First-principles data

According to ωB97X-D3(BJ), gaseous AuI⁻ (doublet, anion of: gold monoiodide) has an internuclear separation R(Au–I) of 2.657 Å.